NaScSi2O6 (space group C2/c) / r2SCAN / formation energy from the elements -3.2 eV/atom